Calculated properties

Formula	Symmetry	System	Theory	Remark	Result
Si2COS	Cc	-2.4% uniaxial strain along [010], other dimensions held	WC	-	directional harmonic mean hole mass ⟨1/m$_{h}$*⟩⁻¹ 1.162 m₀
rhombohedral HfSiC$_{2}$	R3m	-	PBE+SOC	-	directional harmonic mean hole mass ⟨1/m$_{h}$*⟩⁻¹ 1.270 m₀
monoclinic ordered AlTa$_{0.5}$Nb$_{0.5}$O$_{4}$	Cm	-	r2SCAN+D3(BJ)-ATM	-	directional harmonic mean hole mass ⟨1/m$_{h}$*⟩⁻¹ 2.842 m₀
Sn2SbTaO6	Amm2	-	rev-vdW-DF2	-	directional harmonic mean hole mass ⟨1/m$_{h}$*⟩⁻¹ 0.661 m₀
BaSrZr2O6	P4/mmm	+5.4% shear strain between [100] and [001]	r2SCAN+rVV10	-	directional harmonic mean hole mass ⟨1/m$_{h}$*⟩⁻¹ 1.351 m₀
tetragonal CsAgF$_{2}$	P4/mmm	-	PBEsol	-	directional harmonic mean hole mass ⟨1/m$_{h}$*⟩⁻¹ 1.745 m₀
trigonal Sr$_{3}$SiSe	P3m1	pressure: 2 GPa	GLLB-SC	-	directional harmonic mean hole mass ⟨1/m$_{h}$*⟩⁻¹ 0.667 m₀
Al3PAs2	P3m1	+4.5% shear strain between [11-20] and [0001]	LDA	-	directional harmonic mean hole mass ⟨1/m$_{h}$*⟩⁻¹ 0.284 m₀; strain energy E$_{s}$ 5.166 meV atom⁻¹; shear stress τ 1.710 GPa
trigonal cesium scandium double molybdate (CsScMo$_{2}$O$_{8}$)	P$\bar{3}$m1	under uniaxial strain of +1% in the [1$\bar{1}$00] direction, other dimensions fixed	PBE	doubtful	directional harmonic mean hole mass ⟨1/m$_{h}$*⟩⁻¹ 3.491 m₀
Cd5S4Se	Imm2	-2.4% uniaxial strain along [001]	PBEsol	-	directional harmonic mean hole mass ⟨1/m$_{h}$*⟩⁻¹ 0.254 m₀; strain energy E$_{s}$ 1.279 meV atom⁻¹; uniaxial stress σ (positive in tension) -0.596 GPa
rhombohedral ordered Mg$_{0.5}$Cd$_{0.25}$Zn$_{0.25}$O	R$\bar{3}$m	-	PBE	doubtful	directional harmonic mean hole mass ⟨1/m$_{h}$*⟩⁻¹ 1.107 m₀
2H-YCuO$_{2}$	-	pressure: 6 GPa	PBE	doubtful	directional harmonic mean hole mass ⟨1/m$_{h}$*⟩⁻¹ 1.688 m₀